Computed values

Compound; Space group; System; Theory; Remark; Result
Ti; P63/mmc; free-standing 3.01 nm thick (0001) film, 13 atomic layers, 300 K, current along [11-20], by projection on atomic spheres; r2SCAN; "magnetic here, unlike the bulk, perhaps spuriously; functionals differ widely on its moments"; ballistic conductance projected onto layer 13 from the top, normalized to the total 7.4 %
tungsten carbide (WC); P-6m2; freestanding 1.28-nm-thick (0001)-oriented thin film, 9 atomic layers thick, W-terminated top and bottom, top side covered with 6.8 ordered N adatoms per nm², current in the [11-20] direction at 300 K, site-projected within atomic spheres; r2SCAN; -; "relative contribution of atomic layer 6 from the top (carbon) to the ballistic conductance 1.2 %; relative contribution of atomic layer 7 from the top (tungsten) to the ballistic conductance 10.1 %; relative contribution of atomic layer 8 from the top (carbon) to the ballistic conductance 2.7 %; relative contribution of atomic layer 9 from the top (tungsten) to the ballistic conductance 25.9 %"
iridium monosilicide (IrSi); Pnma; freestanding 3.14-nm-thick (001)-oriented thin film, 40 atomic planes, both surfaces ending in Si 0.89 Å above the adjacent Ir plane as cut, current in the [010] direction at 300 K, from atomic-sphere projections; r2SCAN; -; "relative contribution of atomic layer 19 from the top (iridium) to the ballistic conductance 4.9 %; relative contribution of atomic layer 20 from the top (silicon) to the ballistic conductance 0.4 %"